With r2SCAN ΔSCF on r2SCAN+rVV10 geometries, we obtain for a C atom (in C7H19HfN2O; bonded to 3 H and N; 3.9 Å above the adsorbate-free surface's top heavy atom) of the adsorbed product of the step O-Hf(NEtMe)3* + MeOH → O-Hf(NEtMe)2(OMe)* + HNEtMe (earlier: Hf(NEtMe)4 binds at O-H and loses NEtMe as HNEtMe) on α-cristobalite SiO2(101) with 4.9 Q³ silanols/nm² (adsorbed at a surface density of 0.61 × 10¹⁴ per cm²) (remark: not checked against measurements; the product may have lower forms) a C 1s binding-energy shift relative to gas-phase Hf(NEtMe)4 (C bonded to 3 H and N), averaged over 4 atoms of this kind of -0.21 eV, an initial-state part of the C 1s shift relative to C bonded to 3 H and N in gaseous Hf(NEtMe)4, a mean over 4 such atoms of 0.13 eV and a final-state (screening) contribution to the C 1s core-level shift relative to C bonded to 3 H and N in gaseous Hf(NEtMe)4, a mean over 4 such atoms of -0.34 eV.